First-principles data

We ran DFT (r2SCAN) on C on N's site next to Si on B's site in BN (F-43m) (charge 0) and found that its Bader charge of B (mean over 3 atoms 2.0 Å from the defect's centre) is 2.12 e, its Bader charge of N (mean over 3 atoms 2.1 Å from the defect's centre) is -2.26 e, its Bader charge of N (mean over 5 atoms 2.7 Å from the defect's centre) is -2.19 e, its Bader charge of N (mean over 3 atoms 3.2 Å from the defect's centre) is -2.20 e and its Bader charge of B (mean over 2 atoms 3.3 Å from the defect's centre) is 2.20 e. When the V_Co–B complex in CoSi (P213, #198) (B with 3 Co and 4 Si neighbors) is calculated with DFT (r2SCAN), the Bader charge of B is -0.77 e and the Bader volume of B is 9.7 Å³. When migration of the B interstitial in AlSc (Pm-3m, #221) (highest-energy transition state of 3D migration, B with 3 Al and 2 Sc neighbors, host Al off-site) is calculated with DFT (r2SCAN), the Bader charge of B is -2.67 e and the Bader volume of B is 21.0 Å³.